Calculated properties

compound  symmetry  system  theory  volume per atom [Å³ per atom]
In5GaAs2Sb4  C2  +4.5% biaxial strain parallel to (001)  DFT-PBEsol  33